* intermetallic MgPt₃Ga₃ in R3m, (0001) facet: DFT-r2SCAN surface energy σ 1.2 J m-2
* NaBi2FeO6 in R3, (10-14) surface: r²SCAN+U surface energy σ 0.7 J m-2
* TiRhAs in Pnma, (210) surface: DFT-PBEsol surface energy σ 1.6 J m-2
* CaScO(BO₃) in Pnma, (1 1 0) facet: DFT-r2SCAN surface energy σ 0.9 J m-2
* palladium vanadium oxide PdVO₄ in I4₁md, (3 1 0) facet: DFT-r2SCAN surface energy σ 0.5 J m-2
* Lu2Mo4O15 in P21/c, (100) surface: DFT-r2SCAN (remark: may be polar) surface energy σ 0.8 J m-2
* PrGeO in R3̄m, (101̄7) facet: DFT-r2SCAN surface energy σ 0.9 J m-2
* La2InTe in P4/mmm, (001) surface: r²SCAN+rVV10 surface energy σ 0.8 J m-2
* CdInAsS in R3m, (011̄5) facet: r²SCAN+rVV10 (remark: may be polar) surface energy σ 0.8 J m-2
* Rb₂TiTeS₂ in Cmcm, (1 0 0) facet: r²SCAN+rVV10 surface energy σ 0.3 J m-2
* intermetallic Sr₂Cu₅Al₅ in Cmmm, (1 1 1) facet: DFT-r2SCAN surface energy σ 1.2 J m-2
* ZrCoP in Pnma, (112) surface, no spin: DFT-r2SCAN surface energy σ 2.1 J m-2
* intermetallic YbMg₂Bi₂ in P3̄m1, (112̄2) facet: DFT-r2SCAN surface energy σ 0.9 J m-2
* intermetallic Ti₂Ni in Fd3̄m, (1 1 1) facet: DFT-r2SCAN surface energy σ 2.1 J m-2
* SrCaNi(PO₄)₂ in P1̄, (0 1 1̄) facet: r²SCAN+U surface energy σ 0.5 J m-2
* FeSbS in P2₁/c, (1 1 1̄) facet, no spin: DFT-r2SCAN surface energy σ 1.1 J m-2
* lithium copper oxide Li₃CuO₃ in P4₂/mnm, (1 0 1) facet: r²SCAN+U surface energy σ 0.7 J m-2
* intermetallic Ni₂GaAl₂ in P3̄m1, (101̄0) facet, no spin: DFT-PBEsol surface energy σ 1.9 J m-2
* In₂SbTe in P4/mmm, (2 1 0) facet: r²SCAN+rVV10 surface energy σ 0.5 J m-2
* ZrGe in Pnma, (001) surface: DFT-r2SCAN surface energy σ 1.4 J m-2
* Sr2MnMoO6 in P21/c, (010) surface: r²SCAN+U surface energy σ 0.9 J m-2
* rubidium sulfide Rb₂S₅ in P2₁2₁2₁, (0 1 1) facet: r²SCAN+rVV10 surface energy σ 0.3 J m-2
* YAg4Al2 in I4/mmm, (110) surface: DFT-r2SCAN surface energy σ 1.1 J m-2
* Fe6Ga2Al in C2/m, (010) surface: DFT-r2SCAN surface energy σ 1.7 J m-2